DFT results

At the PBEsol ΔSCF on r2SCAN+rVV10 geometries level, a surface Zn atom (bonded to 3 S, and to Cl of the adsorbate; 0.3 Å below the adsorbate-free surface's top heavy atom) beside intact adsorbed SiMe3Cl on bare zinc-blende ZnS(110) (at a coverage of 0.82/nm²) (remark: its lab check passed, but had no case like this) shows a ΔBE(Zn 2p3/2) vs. the substrate peak of 0.06 eV.

At the PBEsol ΔSCF on r2SCAN+rVV10 geometries level, a surface Zn atom (bonded to O and 2 F, and to O of the adsorbate; 0.9 Å below the adsorbate-free surface's top heavy atom) beside intact adsorbed EtOH on fluorinated wurtzite-phase ZnO(10-10) carrying 11.9 F/nm² (at a coverage of 0.75/nm²) (remark: its lab check passed, but had no case like this; the surface is metastable, as it has a lower form) shows a ΔBE(Zn 2p3/2) vs. the substrate peak of -0.06 eV.

According to RPBE ΔSCF on r2SCAN+rVV10 geometries, a Zn atom (bonded to 4 W of the surface) of the adsorbed product of the step ZnEt* → Zn* + Et* (earlier: ZnEt2 dissociates at its bond to Et) on bare W(110) (coverage 0.88 per nm²) (remark: not checked against measurements; the product may have lower forms) has a work-function-corrected Zn 2p3/2 core-level shift relative to Zn bonded to 2 C in gaseous ZnEt2 (adsorbate-free surface Φ added) of -2.49 eV.